Compound	System	Functional	Remark	Mean Bader charge per cation in cation plane 1 [e]	Mean Bader charge per cation in cation plane 2 [e]	Mean Bader charge per cation in cation plane 3 [e]	Mean Bader charge per cation in cation plane 4 [e]	Mean Bader charge per cation in cation plane 5 [e]	Mean Bader charge per cation in cation plane 6 [e]
a shorted capacitor of tetragonal (P4mm) PbZr0.5Ti0.5O3 (001) between Ni-ended NiAl(001) electrodes	16 cation planes thick, ending in (Zr,Ti)O2 below and PbO above, ordered alloy, CsCl-type NiAl strained to fit the film, abrupt single-domain model, polarized away from the top interface, planes counted from the interface that the polarization points away from	r2SCAN+rVV10	not checked against measurements	1.32	2.46	1.41	2.47	1.41	2.47
short-circuited W(110)/Hf₀.₅Zr₀.₅O₂(001)/W(110) capacitor with a polar Pca2_1 film	8 cation planes thick, ordered alloy, bcc W strained to fit the film, abrupt single-domain model, polarization counted from cubic fluorite, with Pt in place of the metal of the electrode's first plane at its top interface, polarized away from the top interface, planes counted from the interface that the polarization points away from	r2SCAN+rVV10	not checked against measurements; an electrode reconstructed	2.61	2.67	2.67	2.67	2.67	2.67
a shorted capacitor of tetragonal (P4mm) KNbO3 (001) between TiN(001) electrodes	17 cation planes thick, ending in KO, rock-salt TiN strained to fit the film, started as one domain, polarity named as it started, planes counted from the interface that the polarization points away from	r2SCAN+rVV10	not checked against measurements; the electrode is strained by up to 6.0%; the film split into two opposed domains, so its polarization and field are only means	0.80	2.77	0.83	2.82	0.83	2.82
short-circuited Pt(111)/wurtzite Al₀.₆₇Sc₀.₃₃N(0001)/Pt(111) capacitor	8 cation planes thick, ordered alloy with zigzag chains of the rarer cation, fcc Pt strained to fit the film, abrupt single-domain model, with W in place of the metal of the electrode's first plane at its top interface, polarized away from the top interface, planes counted from the interface that the polarization points away from	r2SCAN+rVV10	not checked against measurements	2.17	2.23	2.23	2.22	2.22	2.23
WZ Zn₀.₆₇Mg₀.₃₃O(0001) between B-terminated ZrB₂(0001) plates with no voltage across them	film of 8 cation planes, ordered alloy, rarer cation arranged in zigzag chains, ZrB₂ in the AlB₂ structure strained in-plane to the film, abrupt interfaces and a single domain, plane 1 at the interface P points away from	r2SCAN+rVV10	not checked against measurements	1.41	1.40	1.40	1.40	1.40	1.40
shorted thin-film capacitor of wurtzite-structured Al₀.₈₆B₀.₁₄N(0001) with N-terminated TiN(111) as top and bottom electrodes	8 cation planes, ordered alloy with zigzag chains of the minority cation, rock-salt TiN strained to the film, single domain, planes counted from the interface the polarization points away from	r2SCAN+rVV10	not checked against measurements; an electrode reconstructed; an interface reacted	2.36	2.37	2.36	2.36	2.36	2.36
short-circuited Co(0001)/HfO₂(111)/Co(0001) capacitor with a polar Pca2_1 film	6 cation planes thick, hcp Co strained to fit the film, abrupt single-domain model, polarization counted from cubic fluorite, planes counted from the interface that the polarization points away from	r2SCAN+rVV10	not checked against measurements; an electrode reconstructed	2.57	2.66	2.66	2.66	2.66	2.52
a shorted capacitor of wurtzite Ga0.67Sc0.33N (0001) between Au(111) electrodes	8 cation planes thick, ordered alloy with zigzag chains of the rarer cation, fcc Au strained to fit the film, abrupt single-domain model, planes counted from the interface that the polarization points away from	r2SCAN+rVV10	not checked against measurements	1.70	1.70	1.70	1.70	1.70	1.70